When ordered Hf0.5Zr0.5O2 (P4/nbm) is calculated with DFT (r2SCAN), the D_calc is 8.33 g/cm^3 and the cohesive energy is 7.63 eV/atom.

When beta-TeO3 is calculated with DFT (r2SCAN), the D_calc is 6.32 g/cm^3, the formation energy ΔEcp relative to the most competing phases is -52 meV per atom and the cohesive energy is 3.63 eV/atom. Measurements on it find a density of 5.08 g/cm³ (288 to 298 K).

We ran r2SCAN+rVV10 on Cu2BaSiTe4 (Cc) and found that its D_calc is 5.61 g/cm^3, its formation energy ΔEcp relative to the most competing phases is 31 meV per atom and its cohesive energy is 3.76 eV/atom.

When CrCuSe2 (R3m) is calculated with r2SCAN+rVV10, the D_calc is 6.03 g/cm^3, the formation energy ΔEcp relative to the most competing phases is 42 meV per atom and the cohesive energy is 3.90 eV/atom.

When GaIrSi6 (R-3) is calculated with DFT (r2SCAN), the D_calc is 5.46 g/cm^3, the formation energy ΔEcp relative to the most competing phases is 90 meV per atom and the cohesive energy is 4.88 eV/atom.

We ran DFT (r2SCAN) on Ga2ZnGeN4 (Pc) and found that its D_calc is 6.10 g/cm^3, its formation energy ΔEcp relative to the most competing phases is 7 meV per atom and its cohesive energy is 4.26 eV/atom.

When Pt3Ga7 (Im-3m) is calculated with DFT (r2SCAN), the D_calc is 10.47 g/cm^3, the formation energy ΔEcp relative to the most competing phases is 9 meV per atom, the cohesive energy is 4.25 eV/atom and the electronic density of states at the Fermi level N(EF) is 0.23 per eV per atom.

We ran DFT (r2SCAN) on Ta3BiS6 (P63/mcm) and found that its D_calc is 7.53 g/cm^3, its cohesive energy is 5.40 eV/atom and its electronic density of states at the Fermi level N(EF) is 0.17 per eV per atom.

When Re2CrMgLi2B6P12 (Cmc21) is calculated with hybrid DFT (HSE06), the D_calc is 4.70 g/cm^3 and the formation energy ΔEcp relative to the most competing phases is 100 meV per atom.

We ran DFT (r2SCAN) on Al2La3I4 (P21/m) and found that its D_calc is 4.76 g/cm^3, its formation energy ΔEcp relative to the most competing phases is 10 meV per atom, its cohesive energy is 3.98 eV/atom and its electronic density of states at the Fermi level N(EF) is 0.27 per eV per atom.

When Al2Zr3SiN (Fd-3m) is calculated with DFT (r2SCAN), the D_calc is 5.51 g/cm^3, the formation energy ΔEcp relative to the most competing phases is 206 meV per atom, the cohesive energy is 5.71 eV/atom and the electronic density of states at the Fermi level N(EF) is 0.40 per eV per atom.

We ran rev-vdW-DF2 on BaSrPtZn (R3m) and found that its D_calc is 5.88 g/cm^3, its formation energy ΔEcp relative to the most competing phases is 13 meV per atom and its electronic density of states at the Fermi level N(EF) is 0.54 per eV per atom.

We ran DFT (r2SCAN) on Li2SmScFe2H12 (I-42d) and found that its D_calc is 3.96 g/cm^3 and its formation energy ΔEcp relative to the most competing phases is -87 meV per atom.

When VBiO4 (Pnc2) is calculated with DFT (r2SCAN), the D_calc is 6.92 g/cm^3, the formation energy ΔEcp relative to the most competing phases is 82 meV per atom and the cohesive energy is 5.09 eV/atom. In experiments on VBiO4 (pucherite, Pbcn), the density is 6.63 g/cm³ (calculated from unit cell, X-ray).

When NiPdO3 (R-3) is calculated with r2SCAN+U, the D_calc is 6.86 g/cm^3 and the formation energy ΔEcp relative to the most competing phases is -25 meV per atom.

We ran DFT (r2SCAN) on ReOs2GaGe4 (Pnn2) and found that its D_calc is 12.68 g/cm^3, its formation energy ΔEcp relative to the most competing phases is 56 meV per atom and its cohesive energy is 5.26 eV/atom.

When In3Tl2Rh5Nb5Li5 (R3m) is calculated with r2SCAN+rVV10, the D_calc is 9.35 g/cm^3, the formation energy ΔEcp relative to the most competing phases is 42 meV per atom and the cohesive energy is 4.54 eV/atom.

We ran r2SCAN+rVV10 on fluorite-type Al2Cu and found that its D_calc is 4.16 g/cm^3, its formation energy ΔEcp relative to the most competing phases is -43 meV per atom, its cohesive energy is 4.07 eV/atom and its electronic density of states at the Fermi level N(EF) is 0.27 per eV per atom. In experiments on Al2Cu (θ, tetragonal, I4/mcm), the density is 4.34 g/cm³.

When Sn4O7 (P21/c) is calculated with DFT (r2SCAN), the D_calc is 6.64 g/cm^3, the formation energy ΔEcp relative to the most competing phases is 20 meV per atom and the cohesive energy is 4.76 eV/atom.

When RuCo3Re4 (P-6m2) is calculated with DFT (r2SCAN), the D_calc is 16.14 g/cm^3, the formation energy ΔEcp relative to the most competing phases is 145 meV per atom, the cohesive energy is 6.22 eV/atom and the electronic density of states at the Fermi level N(EF) is 0.76 per eV per atom.

We ran DFT (r2SCAN) on VNiB3 (Cmcm) and found that its D_calc is 6.02 g/cm^3, its formation energy ΔEcp relative to the most competing phases is -3 meV per atom, its cohesive energy is 6.15 eV/atom and its electronic density of states at the Fermi level N(EF) is 0.37 per eV per atom.

We ran r2SCAN+rVV10 on Cu3Sn2Si3P6 (I-43m) and found that its D_calc is 4.66 g/cm^3, its formation energy ΔEcp relative to the most competing phases is 61 meV per atom and its cohesive energy is 4.08 eV/atom.

We ran hybrid DFT (HSE06) on Sr16Al8Ta3Nb5O48 (P4/mmm) and found that its D_calc is 6.00 g/cm^3 and its formation energy ΔEcp relative to the most competing phases is 0 meV per atom.

We ran DFT (r2SCAN) on Ti4Ru3 (I4/mmm) and found that its D_calc is 7.98 g/cm^3, its formation energy ΔEcp relative to the most competing phases is 2 meV per atom, its cohesive energy is 6.10 eV/atom and its electronic density of states at the Fermi level N(EF) is 0.49 per eV per atom.

When MnBiPbO4 (Pc) is calculated with r2SCAN+U, the D_calc is 7.90 g/cm^3 and the formation energy ΔEcp relative to the most competing phases is 14 meV per atom.

We ran DFT (r2SCAN) on SnPt9Ti2 (P-3m1) and found that its D_calc is 17.59 g/cm^3, its formation energy ΔEcp relative to the most competing phases is 19 meV per atom, its cohesive energy is 6.02 eV/atom and its electronic density of states at the Fermi level N(EF) is 0.25 per eV per atom.

We ran DFT (r2SCAN) on NbNaKOF5 (Pna21) and found that its D_calc is 3.11 g/cm^3, its formation energy ΔEcp relative to the most competing phases is 4 meV per atom and its cohesive energy is 4.97 eV/atom.

When ordered TaSb0.5As0.5 (P-6m2) is calculated with r2SCAN+rVV10, the D_calc is 12.25 g/cm^3, the formation energy ΔEcp relative to the most competing phases is 125 meV per atom, the cohesive energy is 5.95 eV/atom and the electronic density of states at the Fermi level N(EF) is 0.16 per eV per atom.

We ran DFT (r2SCAN) on CdAlGe3Si3AsSe (R3m) and found that its D_calc is 4.24 g/cm^3, its cohesive energy is 3.68 eV/atom and its electronic density of states at the Fermi level N(EF) is 0.155 per eV per atom.

We ran DFT (r2SCAN) on SrGe3Si4 (R-3m) and found that its D_calc is 3.89 g/cm^3, its formation energy ΔEcp relative to the most competing phases is 37 meV per atom, its cohesive energy is 4.19 eV/atom and its electronic density of states at the Fermi level N(EF) is 0.02 per eV per atom.

When ZrV2O7 (Pa-3) is calculated with DFT (r2SCAN), the D_calc is 2.86 g/cm^3, the formation energy ΔEcp relative to the most competing phases is -37 meV per atom and the cohesive energy is 6.38 eV/atom. In the lab, it shows a density of 3.0223 g/cm³ (cubic, ceramic, 300 K, XRD Rietveld refinement).

We ran DFT (r2SCAN) on PdSiSe (Pca21) and found that its D_calc is 6.61 g/cm^3, its formation energy ΔEcp relative to the most competing phases is 137 meV per atom and its cohesive energy is 4.23 eV/atom.